Simulation summary

formula & space group & method & remark & energy of formation [eV per atom] \\
\hline
Ti$_4$SiC$_2$As & P$\bar{6}$m2 & vdW-DF2 & - & -0.7 \\
BaNi2Si & Pmmn & PET-OMat-S (machine-learned potential) & - & -0.4 \\
Ca$_2$La$_4$Ge$_2$ON & I4/mmm & hybrid DFT (HSE06) & - & -1.2 \\
chalcopyrite magnesium silicon arsenide & - & DFT-PBEsol & - & -0.3 \\
MgScIrRh & F-43m & DFT-PBEsol & - & -0.7 \\
Ti$_4$AlAsN$_2$ & P$\bar{6}$m2 & MS-B86bl & - & -1.2 \\
BaPtTe & P6$_3$/mmc & PET-OMAD-S (machine-learned potential) & - & -1.1 \\
BaCaAuAs & F$\bar{4}$3m & SevenNet-l3i5 (machine-learned potential) & - & -0.9 \\
MgIn2ZrN4 & I-42m & DFT (LDA) & - & -0.8 \\
AgTlSTe & I2$_1$2$_1$2$_1$ & MACE-MPA-0 (machine-learned potential) & - & -0.1 \\
BiYF$_6$ & Fm$\bar{3}$m & DFT (r2SCAN) & - & -3.4 \\
ordered CuIn$_{0.2}$Al$_{0.8}$ & P4/mmm & hybrid DFT (HSE06) & - & -0.1 \\
ordered Mg$_{0.5}$Zn$_{0.5}$Te & I$\bar{4}$2d & PET-MAD-S 1.6 (machine-learned potential) & - & -0.8 \\
ScPdGa5 & P4/mmm & PET-OMat-S (machine-learned potential) & - & -0.5 \\
zinc hexafluorozirconate & R$\bar{3}$ & DFT (r2SCAN) & - & -3.5 \\
Mo4SSe7 & P3m1 & r²SCAN+rVV10 & - & -0.5 \\
ordered Sr$_{0.8}$Ba$_{0.2}$S & I4/mmm & mBEEF & - & -2.4 \\
Ti$_2$PtPd & P4/mmm & MS-PBEl & - & -0.8 \\
ZrAg$_2$In & F$\bar{4}$3m & DFT (r2SCAN) & - & -0.1 \\
Cu$_3$AgGe$_2$S$_4$Te$_2$ & P1 & r²SCAN+D3(BJ) & - & -0.3 \\
Y2PdGa & P4/mmm & MS2 & - & -0.8 \\
lead(IV) sulfide & I4/mcm & r²SCAN+SOC & - & -0.3 \\
CrRe$_3$Fe$_2$Al$_2$ & Fmmm & SevenNet-0 (machine-learned potential) & doubtful: it relaxed to a cell whose proportions differ from the given one's by over 8% & -0.1 \\
Ba3HfTi2O9 & P-3m1 & DFT-PBEsol & - & -3.3 \\